DFT results

YLuAl2O6 (space group I-42m) by AM05 -> calculated bandgap energy 3.78 eV
BaMg2Bi2 (space group P-3m1) by WC -> calculated bandgap energy 0.51 eV
InGaSe2 (space group R3m) by HSE06@PBE -> calculated bandgap energy 0.95 eV
Sc2Se3 (space group Pnma), +2% (100) biaxial strain, out-of-plane dimension fixed by PBE -> calculated bandgap energy 0.34 eV [measured: unstrained Sc2Se3 (Fddd): band gap = 2.13 eV]